With DFT (PBEsol), we obtain for MgNd [No. 123] (biaxially strained by -1% in the (001) plane) (remark: doubtful: the cell may not be fully relaxed) an energy difference ΔE with respect to the unstrained lattice of 37.76 meV per atom and a mean in-plane stress σ∥ (positive = tensile) of -0.359 GPa.
Calculations on Ga2AlAs3 [No. 119] with MACE-MPA-0 (machine-learned potential) yield a cell volume per atom of 23.6 Å3/atom.
Calculations on Mg5ZnO6 [No. 146] with SevenNet-l3i5 (machine-learned potential) yield a cell volume per atom of 12.3 Å3/atom.
Calculations on Ge3Si5C5Sn3 [No. 156] with vdW-DF yield a density of states within about 0.4 eV of the Fermi energy of 0.147 states/eV per atom.